DFT results

r2SCAN gives an O atom (bonded to 2 In and 1 Ga; 3.73 Å from the defect) at interstitial H (charge +1; as a hydroxyl; nearest metals In at 2.5 Å, Zn at 2.5 Å, Zn at 2.7 Å, Zn at 2.7 Å and In at 2.7 Å) in amorphous InGaZnO4 quenched at 270 K/ps (remark: such values missed their lab check; a learned potential made the glass) a ¹⁷O quadrupole coupling C_Q (eQV_zz/h) of 5.97 MHz and an asymmetry parameter of the nuclear quadrupole interaction of 0.48.
B3LYP-D4/C-PCM with 12 explicit outer waters predicts that aqueous [Zn(C2H4NO2)2(H2O)2] (octahedral, singlet, ligand bound by 2 amine N and 2 carboxyl O; ligand, in any protonation state: glycinate) has an average bond distance between Zn and the amine N of the ligand of 2.115 angstrom, an average distance from zinc to the coordinated carboxyl oxygen of 2.162 angstrom, an average zinc–water bond length of 2.196 angstrom, a H-bond count with outer waters (solute as donor) of 5 and a hydrogen-bond number NHB (donor: outer waters, acceptor: solute) of 7.